DFT results

[DFT (PBEsol)] orthorhombic silver sulfide (Ag₂S) (space group Cmcm), (010) face, 3.5 Å slab: IP = 5.8 eV
[SCAN] rock-salt yttrium nitride(110) surface (space group Fm3̄m), 6.9 Å slab: IP = 3.0 eV
[PBEsol+D3(BJ)] silver bismuth chloride AgBiCl₄, two-dimensional crystal: IP = 6.0 eV
[DFT (PBEsol)] GaTe, neutral Te-on-Ga antisite (site 2 of 3) in a sheet, 36-atom cell (remark: doubtful): IP = 4.6 eV
[DFT-LDA] monoclinic hafnium zirconium selenide Hf₄ZrSe₁₀ (space group C2/m), two-dimensional crystal, 2-layer: IP = 5.9 eV
[DFT (r2SCAN)] GaAl4Sb5 (space group Imm2), (100) surface, 8.7 Å film: IP = 5.0 eV
[DFT (PBEsol)] CdAs (space group Pbca), (010) surface, 11.7 Å film: IP = 4.6 eV
[DFT (PBE)] rhombohedral indium aluminum phosphide InAlP₂(112̄0) surface (space group R3m), 6.0 Å slab: IP = 5.3 eV
[DFT (r2SCAN)] rhombohedral sodium yttrium sulfide (NaYS₂) (space group R3̄m), (112̄0) face, 4.0 Å slab: IP = 5.8 eV
[optB88-vdW] monoclinic W₂S₃Se (space group Cm), two-dimensional crystal, 3-layer (remark: doubtful): IP = 4.4 eV
[PBE0@PBE] monoclinic magnesium zinc oxide MgZn₃O₄(010) surface (space group Cm), 6.5 Å slab: IP = 7.8 eV
[DFT (PBE)] orthorhombic VGeO₄(010) surface (space group Cmmm), 6.4 Å slab: IP = 5.3 eV
[DFT (PBE)] orthorhombic SiGe(010) surface (space group Imm2), H-terminated 5.9 Å slab: IP = 4.7 eV
[HSE06@PBE] gallium arsenide (GaAs), (110) face, 12.2 Å slab: IP = 5.3 eV; vs expt.: ionisation energy 5.4 eV (single crystal, (110) face, cleaved surface, photoelectric yield spectra)
[DFT (PBE)] bridgmanite (magnesium metasilicate), (100) face, 7.4 Å slab: IP = 6.6 eV
[DFT-LDA] sodium chloride (NaCl), (001) face, 5.6 Å slab: IP = 6.8 eV; vs expt.: NaCl (Fm-3m): ionisation energy 9 eV